Task: estimate the r²SCAN with the gap of HSE06, with independent particles result for BeTa4Se8 (F-43m).
Answer: film extinction coefficient at 193 nm 2.61, thin-film refractive index (n) at λ = 193 nm 2.83 and thickness giving an optical density (OD) of 3 at a wavelength of 193 nm 38 nm

Q: What does HSE give for SnSe2 (R-3m) (carriers: electrons) (remark: or more)?
A: The HSE06 minimum direct CB1–CB2 splitting near the CBM is 3 eV.

Task: estimate the r²SCAN result for LaTiTaO6 (P312).
Answer: formation energy from the elements -3.46 eV atom⁻¹

Q: What does r²SCAN+U give for CsCrVO3F3 (Pnma)?
A: The calculated Eg^dir is 1.90 eV.